Q: What does r2SCAN+rVV10//rev-vdW-DF2 give for *Ir(CH2CHCH) → *Ir + *CH2CHCH on Ir(211) (remark: the same calculation in rev-vdW-DF2 missed its lab check)?
A: The energy barrier for the surface reaction from the adsorbed initial state is 0.81 eV.

Q: What does r2SCAN+rVV10//rev-vdW-DF2 give for BNB* → BN* + B* on Ru(0001) (remark: the same calculation in rev-vdW-DF2 missed its lab check)?
A: The energy barrier for the surface reaction from the adsorbed initial state is 1.65 eV.

Q: What does optB88-vdW//rev-vdW-DF2 give for SiI2CH3(a) → CH3(a) + SiI2(a) at the Si-terminated Mo3Si(110) surface (remark: the same calculation in rev-vdW-DF2 missed its lab check)?
A: The energy barrier for the surface reaction from the adsorbed initial state is 1.52 eV.

Task: estimate the RPBE//rev-vdW-DF2 result for the reaction Ti(NH2)F3* → Ti(NH)F3* + H* on N/Ti-terminated TiN(100).
Answer: energy barrier for the surface reaction from the adsorbed initial state 1.49 eV

Task: estimate the r2SCAN+rVV10//rev-vdW-DF2 result for the surface reaction C2H5_ads → CH3_ads + CH2_ads at the Al/Co-terminated (110) surface of CoAl (remark: the same calculation in rev-vdW-DF2 missed its lab check; the slab's lower magnetic state isn't used).
Answer: energy barrier for the surface reaction from the adsorbed initial state 1.20 eV

Task: estimate the rev-vdW-DF2 result for cyclo[CH(SiH)CHCHCHCH]* → cyclo[CH(Si)CHCHCHCH]* + H* on Si-terminated PtSi(011) (b < a < c) (remark: this method missed its lab check).
Answer: energy barrier for the surface reaction from the adsorbed initial state 0.49 eV

Task: estimate the optB88-vdW//rev-vdW-DF2 result for the decomposition of chemisorbed or physisorbed CH3OH to surface-bound CH2OH and H on Co/Si-terminated CoSi(100) (remark: the same calculation in rev-vdW-DF2 missed its lab check).
Answer: energy barrier for the surface reaction from the adsorbed initial state 1.04 eV and transition-state energy referenced to the vapor-phase reactant 0.18 eV

Q: What does RPBE//rev-vdW-DF2 give for the elementary step SiClCH3* + * → CH3* + SiCl* on Si-terminated TiSi2(111) in the C54 phase?
A: The energy barrier for the surface reaction from the adsorbed initial state is 1.27 eV.